crystal	space group	system	theory	remark	E_form [eV per atom]
Nb2NiSe2S4	C2/m	-	r2SCAN+rVV10	-	-0.91
InV0.75P0.25O4	Cmcm	random alloy	DFT (r2SCAN)	-	-2.27
Cd0.257Zn0.743Te	F-43m	random alloy	r2SCAN+rVV10	-	-0.52
delafossite LaCuO2	R-3m	-	DFT (r2SCAN)	-	-2.50
Nb3Te0.5Au0.5	Pm-3n	random solid solution	DFT (r2SCAN)	-	-0.17
ZnO1−xSx (x = 0.067)	P63mc	random solid solution	DFT (r2SCAN)	-	-1.57
NpAsS	P21/m	-	DFT (r2SCAN)	-	-1.65
A-site-ordered perovskite YCu3Mn4O12	Im-3	-	DFT (r2SCAN)	-	-1.92
Ba2ZnTeO6	R-3m	-	DFT (r2SCAN)	-	-2.21
Tl2(SeO3)3	P21/c	-	r2SCAN+rVV10	-	-0.86
V2.25Ti0.75O5	P-1	random alloy	r2SCAN+U	The cell didn't keep the structure that is given, since the atoms of one kind of site moved 0.08 Å together, so its values are those of a distorted form	-2.73
(GdxBi1−x)2Sn2O7 (x = 0.125)	Fd-3m	random solid solution	DFT (r2SCAN)	The cell didn't keep the structure that is given, since the atoms of one kind of site moved 0.34 Å together, so its values are those of a distorted form	-1.78
TlPbPO4	P21/m	-	r2SCAN+rVV10	-	-1.90
Pt3Ge0.25Al0.75	I4/mcm	random solid solution	DFT (r2SCAN)	-	-0.63
Ba3Pd	Cmcm	-	r2SCAN+rVV10	-	-0.29
Ca0.25La0.75Ni2Ge2	I4/mmm	random alloy	DFT (r2SCAN)	-	-0.66